Simulation summary

monoclinic SnPdTeSe3 (space group P2_1) by DFT-HSE06 (remark: doubtful: it includes the strain energy of another functional's geometry) -> heat of formation -0.2 eV per atom
rhombohedral Co3Mn3Si2 (space group R3m) by DFT-PBEsol -> heat of formation -0.4 eV per atom
tetragonal Cu5Au4 (space group I4/mmm), substitutional Pt on the Cu site (PtCu) (next to 6 Au and 6 Cu), 1 in 15 by DFT-r2SCAN (remark: doubtful: it includes the strain energy of another functional's geometry) -> substitution energy -0.1 eV
tetragonal AlFe2(100) slab (space group I4/mmm), 5.7 Å film by DFT-r2SCAN -> mean nearest-neighbor separation 2.431 angstrom, film thickness measured between the outermost atomic centers 4.409 angstrom, shortest interatomic distance 2.374 angstrom
trigonal Sn2Ge2S3Se5 (space group P3m1), substitutional In on the Sn site (InSn) (next to 6 Se), 1 in 6 by r2SCAN+D3(BJ) -> lattice parameter a 3.636 angstrom, length of lattice vector c 24.41 angstrom, doped-site bond distance d_avg, averaged over the 6 nearest neighbours 2.697 angstrom, lattice volume change on a per-atom basis 0.001 %
MoAl5 (space group P6322), Au substituting for Mo, 1 in 8 by mBEEF -> N(E) within ~0.4 eV of E_F 0.226 states/eV per atom
orthorhombic NiPdCo4(110) slab (space group Amm2), 5.4 Å film by DFT-HSE06 (remark: doubtful: it includes the strain energy of another functional's geometry) -> surface energy per unit area 1.4 J/m²
hexagonal CuMgP(10-10) slab (space group P-62m), 10.9 Å film by BEEF-vdW -> N(E) within ~0.2 eV of E_F 0.090 states/eV per atom
monoclinic Al2Fe2La2C(010) slab (space group C2/m), 6.3 Å film by DFT (LDA) (remark: doubtful: it includes the strain energy of another functional's geometry) -> surface energy per unit area 1.8 J/m²
ZnSnGeO5 (space group C2/c) by DFT (LDA) (remark: doubtful) -> directionally averaged hole effective mass (harmonic mean) 2.277 m_0
triclinic Hg2Cu4Si2Te7S (space group P1) by DFT-HSE06 -> energy relative to the composition-weighted average of Cu2HgSiS4 and Cu2HgSiTe4 in their Pmn21 forms 14.66 meV atom⁻¹
tetragonal AgLaSb2(100) slab (space group P4/nmm), 8.8 Å film by r2SCAN+D3(BJ) (remark: doubtful) -> E_vac − E_F 3.9 eV